DFT results

hafnium zirconium nitride (Hf2ZrN4) [Cmcm], temperature: 300, mass of: Hf, mass: 48.0; Boltzmann equation in r²SCAN, with Hf's mass set to 48; average lattice thermal conductivity at 300 K (BTE, r2SCAN) with the atomic mass of one element changed 13.47 W/m·K; maximum directional κL at 300 K from the r2SCAN phonon Boltzmann transport equation with one element's mass modified 19.49 W/m·K; r2SCAN BTE phonon thermal conductivity κph in the direction of poorest heat conduction at 300 K, with one element assigned a different mass 9.26 W/m·K; κL,max/κL,min at 300 K (r²SCAN, BTE, mass of one element modified) 2.11; mean phonon thermal conductivity of the isotopically pure crystal at 300 K from the Boltzmann transport equation in r2SCAN, with the mass of one element altered 13.66 W/m·K; r²SCAN BTE mode-averaged phonon linewidth normalized by frequency at 300 K with mass substitution on one element 1.80 %
CaCuSn intermetallic [F-43m]; r²SCAN; formation enthalpy -0.36 eV per atom
copper magnesium aluminum selenide (CuMg2AlSe4) [Pmn21]; r²SCAN; bulk elastic modulus 58 GPa
α-Bi2O2(SeO3); HSE06; theoretical bandgap energy 4.22 eV
Sc3Mg4Al intermetallic [I4/mmm]; r²SCAN (remark: the magnetic order is undecided); maximum local magnetic moment 0.36 μB; net magnetization 0.00 T; abs((N_↑ − N_↓)/(N_↑ + N_↓)) at EF 0.00 %; energy of the lowest non-ferromagnetic order relative to the ferromagnetic state -3 meV per magnetic atom
barium arsenide (BaAs) [P-62m]; r²SCAN; κL along the highest-κ direction at 300 K (r2SCAN, BTE) 2.23 W/m·K
L10-ordered MnGa; r²SCAN; bulk elastic modulus 101 GPa
MnFe2Co intermetallic [F-43m]; r²SCAN, with independent particles; film k at 193 nm 1.75; n (film, λ = 193 nm) 0.87; film thickness required to reach an optical density of 3 at 193 nm 65 nm
fcc Sn; r²SCAN+rVV10; formation enthalpy 0.19 eV per atom; vs observed: Sn (grey tin, Fd-3m): formation enthalpy = -2.09 kJ/mol (298 K, relative to white tin)
SrSiN2 [P21/c]; r²SCAN+rVV10; bulk elastic modulus 114 GPa
LiSbO3 [Pnna]; HSE06; theoretical minimum direct energy gap 4.28 eV
C5A3 (Ca5Al6O14); Boltzmann equation in the hybrid HSE06; HSE06 BTE fraction of phonon thermal conductivity arising from intermode tunneling at 300 K 31.90 %; mean relative phonon linewidth at 300 K (BTE, HSE06) 2.44 %
Er3Fe4Ge4 [Immm]; r²SCAN; ρ 8.89 g cm⁻³; ΔE vs. competing phases 32 meV per atom; N(EF) 0.54 per eV per atom
yttrium gallium telluride (Y3GaTe2) [Immm]; r²SCAN; phonon MFP at 50% of cumulative κL at 300 K from the Boltzmann transport equation with r2SCAN 32.5 nm; four-phonon scattering fraction for heat-carrying modes at 300 K from the Boltzmann transport equation with r2SCAN 13.2 %
2H-GaS, temperature: 600, bands: hse06, doping: 19; Boltzmann transport at a constant relaxation time (r²SCAN's bands fitted to HSE06's, with spin-orbit coupling); Seebeck coefficient at 600 K and an electron concentration of 10¹⁹ cm⁻³ in the constant relaxation time approximation -434 μV K⁻¹; electron conductivity effective mass at 600 K and a carrier concentration of 10¹⁹ cm⁻³ 0.51 m_e; Nv*K* (n-type, 10¹⁹ cm⁻³, 600 K) 4.9; doping-optimized n-type power factor at 600 K for a 10 fs scattering time 41.7 μW/(cm K²); maximum n-type power factor along the best axis at 600 K (τ = 10 fs) 45.0 μW/(cm K²); n-type power factor anisotropy at 600 K (best-axis peak over worst-axis value at the same doping) 1.3
Sr5In2Bi6 intermetallic [Pbam]; r²SCAN+rVV10; ρ 6.94 g cm⁻³; ΔE vs. competing phases -18 meV per atom; atomization energy per atom 3.19 eV per atom; N(EF) 0.16 per eV per atom
Zn3Al2Te6 [C2]; HSEsol; cell volume per atom 29.2 Å³ per atom
indium tantalum selenide (InTa2Se4) [Imm2]; r²SCAN+rVV10; ρ 7.72 g cm⁻³; atomization energy per atom 5.13 eV per atom; N(EF) 0.37 per eV per atom
FeVSbO6 [P42nm]; r²SCANh; theoretical bandgap energy 2.37 eV
sodium bismuth palladium fluoride (NaBiPd2F8) [I422]; HSE06; theoretical minimum direct energy gap 3.24 eV
magnesium nickel phosphide (MgNi3P2) [C2/m], (201) surface plane, without spin polarization; r²SCAN; WF 3.87 eV
zirconium ruthenium oxide (Zr6RuO) [P-1]; r²SCAN; formation enthalpy -0.89 eV per atom
neptunium titanium oxide (NpTi2O6) [C2/m], gap: HSE06, wavelength: 193, period: 100, width: 30, height: 150; an index that was given by hand (remark: with an index that was given by hand); extinction ratio of the wire-grid polariser at a wavelength of 193 nm 41.4 dB; transmission of the wire grid at 193 nm 27 %; n (film, λ = 193 nm) 2.26; film k at 193 nm 1.27
rankinite (Ca3Si2O7); r²SCAN; ρ 2.98 g cm⁻³; ΔE vs. competing phases 5 meV per atom; atomization energy per atom 6.26 eV per atom; vs observed: density = 2.99 g/cm³ (rankinite, from X-ray cell)